* gas-phase reaction Cu(nacnac)(thf) → Cu(nacnac) + THF, nacnac: N,N'-dimethyl-2,4-pentanediiminato, thf: tetrahydrofuran: a collision-limit estimate on CCSD(T)//PBE0-D3(BJ) (remark: not checked against measurements) log10 of an upper bound on the high-pressure rate constant in s⁻¹ (200 °C) 12.5
* the gas-phase reaction Ni(CO)3(CNMe) → Ni(CO)3 + CNMe, CNMe: methyl isocyanide: a collision-limit estimate on CCSD(T)//PBE0-D3(BJ) (remark: not checked against measurements) log10 of an upper bound on the high-pressure rate constant in s⁻¹ (200 °C) 1.7, log10 of an upper bound on the high-pressure rate constant in s⁻¹ (300 °C) 4.4, log10 of an upper bound on the high-pressure rate constant in s⁻¹ (400 °C) 6.3
* gas-phase reaction YCl3(OMe2) → YCl3 + Me2O: a collision-limit estimate on ωB97M-V//PBE0-D3(BJ) (remark: not checked against measurements) log10 of an upper bound on the high-pressure rate constant in s⁻¹ (200 °C) 2.1, log10 of an upper bound on the high-pressure rate constant in s⁻¹ (300 °C) 4.8, log10 of an upper bound on the high-pressure rate constant in s⁻¹ (400 °C) 6.7
* the gas-phase reaction ZrF4(NCMe) → ZrF4 + MeCN, NCMe: acetonitrile: a collision-limit estimate on ωB97M-V//PBE0-D3(BJ) (remark: not checked against measurements) log10 of an upper bound on the high-pressure rate constant in s⁻¹ (200 °C) 8.8, log10 of an upper bound on the high-pressure rate constant in s⁻¹ (300 °C) 10.2, log10 of an upper bound on the high-pressure rate constant in s⁻¹ (400 °C) 11.2
* gas-phase reaction Rh(C5Me5)(chd) → Rh(chd) + C5Me5, chd: 1,3-cyclohexadiene: a collision-limit estimate on ωB97M(2)//PBE0-D3(BJ) (remark: not checked against measurements; far from the other functionals; a structure keeps a stray imaginary mode) log10 of an upper bound on the high-pressure rate constant in s⁻¹ (200 °C) -32.0, log10 of an upper bound on the high-pressure rate constant in s⁻¹ (300 °C) -22.7, log10 of an upper bound on the high-pressure rate constant in s⁻¹ (400 °C) -16.1
* gas-phase reaction Ga(SiH3)3 → Ga(SiH3)2 + SiH3: a collision-limit estimate on PBE0-D3(BJ) (remark: not checked against measurements) log10 of an upper bound on the high-pressure rate constant in s⁻¹ (200 °C) -11.8, log10 of an upper bound on the high-pressure rate constant in s⁻¹ (300 °C) -6.6, log10 of an upper bound on the high-pressure rate constant in s⁻¹ (400 °C) -3.0
* gas-phase reaction RhBr2 → RhBr + Br: a collision-limit estimate on r²SCAN-D4//PBE0-D3(BJ) (remark: not checked against measurements; spin-orbit coupling is treated only roughly; the program warned about an electronic state) log10 of an upper bound on the high-pressure rate constant in s⁻¹ (200 °C) -15.0, log10 of an upper bound on the high-pressure rate constant in s⁻¹ (300 °C) -9.5, log10 of an upper bound on the high-pressure rate constant in s⁻¹ (400 °C) -5.6
* gas-phase reaction Ge(OtBu)4 → Ge(OtBu)3 + OtBu: a collision-limit estimate on r²SCAN-D4//PBE0-D3(BJ) (remark: not checked against measurements) log10 of an upper bound on the high-pressure rate constant in s⁻¹ (200 °C) -18.3, log10 of an upper bound on the high-pressure rate constant in s⁻¹ (300 °C) -11.3, log10 of an upper bound on the high-pressure rate constant in s⁻¹ (400 °C) -6.5
* gas-phase reaction Si(NEt2)(OMe)3 → Si(NEt2)(OMe)2 + OMe: a collision-limit estimate on r²SCAN-D4//PBE0-D3(BJ) (remark: not checked against measurements) log10 of an upper bound on the high-pressure rate constant in s⁻¹ (200 °C) -32.7, log10 of an upper bound on the high-pressure rate constant in s⁻¹ (300 °C) -23.6, log10 of an upper bound on the high-pressure rate constant in s⁻¹ (400 °C) -17.2
* gas-phase reaction HfEtCl3 → HfCl3 + Et: a collision-limit estimate on ωB97M(2)//PBE0-D3(BJ) (remark: not checked against measurements) log10 of an upper bound on the high-pressure rate constant in s⁻¹ (200 °C) -14.9, log10 of an upper bound on the high-pressure rate constant in s⁻¹ (300 °C) -9.0, log10 of an upper bound on the high-pressure rate constant in s⁻¹ (400 °C) -4.9
* gas-phase reaction Ta(iBu)Cl4 → TaCl4 + iBu: a collision-limit estimate on ωB97M-V//PBE0-D3(BJ) (remark: not checked against measurements) log10 of an upper bound on the high-pressure rate constant in s⁻¹ (200 °C) -3.1, log10 of an upper bound on the high-pressure rate constant in s⁻¹ (300 °C) 0.9, log10 of an upper bound on the high-pressure rate constant in s⁻¹ (400 °C) 3.8
* the gas-phase reaction Si(CF3)(OMe)3 → Si(OMe)3 + CF3: a collision-limit estimate on ωB97M(2)//PBE0-D3(BJ) (remark: not checked against measurements) log10 of an upper bound on the high-pressure rate constant in s⁻¹ (200 °C) -24.0, log10 of an upper bound on the high-pressure rate constant in s⁻¹ (300 °C) -16.4, log10 of an upper bound on the high-pressure rate constant in s⁻¹ (400 °C) -11.0